First-principles data

Ni at the Σ3 (112)[1-10] symmetric tilt grain boundary in fcc Rh (substituting for Rh, 5.65 solute atoms per nm²) was studied in DFT (LDA) (remark: the functionals differ on the solute's moment), where its local magnetic moment on the Ni solute equals 0.00 Bohr magnetons. Within DFT-PBEsol, the CsCl-type RuAl Σ3 (111)[1-10] symmetric tilt boundary with Ni replacing Al (solute concentration per unit boundary area: 1.62 nm⁻²) is found to have a local magnetic moment on the Ni solute of 0.00 Bohr magnetons.